| formula | space group | theory | calculated least direct gap [eV] |
|---|---|---|---|
| Au3P3H4 | #15 | HSE06 hybrid DFT | 2.75 |
| PdSe2 (palladium selenide) | #15 | HSE06 hybrid DFT | 0.55 |